First-principles data

We ran r²SCAN on a complex of a Ca-on-Hf substitution and a F-on-O substitution in monoclinic hafnium oxide and found that its pair binding energy for Ca_Hf²⁻ + F_O¹⁺ → (Ca_Hf–F_O)¹⁻ (positive if bound) is 0.99 eV.